Compound & Symmetry & System & Functional & Remark & Result & measured \\
\hline
tetragonal CaSrPBr(110) surface & P4/mmm, #123 & 12.3 Å film & revPBE+D3 & - & calculated energy gap 0.57 eV & - \\
beta-molybdenum monoboride(001) surface & - & 6.1 Å film & CHGNet 0.3.0 (machine-learned potential) & - & E$_{surf}$ 2.15 J/m2 & - \\
orthorhombic Zr$_3$HfCN$_3$ & Amm2, #38 & neutral N interstitial (N$_{\mathrm{i}}$), 32-atom cell, from the pure elements & SevenNet-0 (machine-learned potential) & - & energy of formation 1.19 eV & - \\
rhombohedral GaSbTe$_3$ & R3m, #160 & sheet, 1 layer & PBE+D3(BJ) & - & mean nearest-neighbour distance 2.888 Å; thickness between the outermost atoms 7.040 Å; length of lattice vector a 4.104 Å & - \\
trigonal AlInPAs & P3m1, #156 & - & PBE+D3(BJ) & - & calculated direct gap E$_g$,dir 0.865 eV & - \\
Si5C3 & P-43m & B substituting for Si (next to 4 Si), 1 in 20 & DFT-r2SCAN & doubtful & ΔE$_{sub}$ -1.80 eV & - \\
monoclinic Ti$_4$HfC$_2$N$_3$ & Cm, #8 & - & DFT-PBE & - & DOS near E$_F$ (about ±0.4 eV) 0.332 states/eV per atom & - \\
tetragonal thallium indium ditelluride(101) surface & I4/mcm, #140 & 10.9 Å film & DFT (LDA) & doubtful: it includes the strain energy of another functional's geometry & E$_{surf}$ 0.43 J/m2 & - \\
Cu3Ti-type SnCu$_3$(100) surface & - & 8.5 Å film & DFT (LDA) & doubtful: it includes the strain energy of another functional's geometry & E$_{surf}$ 1.24 J/m2 & - \\
orthorhombic PdPt$_3$Si$_2$ & C222, #21 & Au substitutional on Pd (Au$_{\mathrm{Pd}}$), 1 in 4 & DFT-PBE & - & length of lattice vector a 5.604 Å; unit cell dimension b 6.084 Å; c 5.603 Å; average nearest-neighbor distance at the 10-coordinate dopant site 2.756 Å; relative change in volume per atom 1.049 % & - \\
PbSnSSe & - & neutral Pb on the Se site (Pb$_{\mathrm{Se}}$) in a sheet, 36-atom cell, from the pure elements & PET-MAD-S 1.6 (machine-learned potential) & - & energy of formation 2.86 eV & - \\
tetragonal ordered Ta$_{0.5}$Nb$_{0.5}$Ru(110) surface & P4/mmm, #123 & 6.4 Å film & DFT-PBEsol & - & mean nearest-neighbour distance 2.641 Å; vertical distance between the film's topmost and bottommost nuclei 4.446 Å; closest atom–atom distance 2.593 Å & - \\
monoclinic Sn$_2$Ge$_2$SeTe$_3$(010) surface & Cm, #8 & 4.3 Å film & RPBE & - & ionization potential 4.42 eV & - \\
monoclinic Zr$_2$Nb$_3$N$_5$ & C2/m, #12 & - & SevenNet-0 (machine-learned potential) & - & B$_0$ 276 GPa & - \\
face-centered cubic palladium(001) surface & - & 5.8 Å film & DFT-PBE & - & E$_{surf}$ 1.53 J/m2 & Pd (fcc, Fm-3m): mean surface energy = 2.1 J/m² \\
LaH3 & Fm-3m & (110) surface, 9.8 Å film & DFT-PBE & - & E$_{surf}$ 0.76 J/m2 & - \\
hexagonal VAlC$_2$ & P6$_3$mc, #186 & neutral C interstitial (C$_{\mathrm{i}}$), 32-atom cell, from the pure elements & MACE-MPA-0 (machine-learned potential) & - & energy of formation 0.87 eV & - \\
MoW$_2$S$_3$Se$_3$ & - & sheet & DFT-PBE & doubtful & EA 3.69 eV & - \\
orthorhombic bismuth phosphate(001) surface & Cmcm, #63 & 14.4 Å film & HSE06@PBE & - & calculated energy gap 5.33 eV & bulk BiPO4 (phase not stated): band gap = 3.7 eV \\
monoclinic SbNbS$_4$ & P2/m, #10 & sheet, 2 layers & r2SCAN+D3(BJ)-ATM+SOC & - & work function φ 5.66 eV & - \\
tetragonal indium bismuthide(100) surface & P4/nmm, #129 & 4.9 Å film & DFT-PBE & doubtful & work function φ 4.10 eV & - \\
hexagonal ordered Ta$_{0.5}$Nb$_{0.5}$N(11-20) surface & P-6m2, #187 & 7.3 Å film & DFT-r2SCAN & - & work function φ 4.37 eV & - \\
rutile vanadium dioxide(100) surface & P4$_2$/mnm, #136 & 11.5 Å film & DFT (LDA) & - & work function φ 5.96 eV & VO2 (P21/c): work function = 4.81 eV \\
corundum-type lutetium sulfide(0001) surface & - & 6.0 Å film & DFT-PBEsol & - & ionization potential 4.71 eV & - \\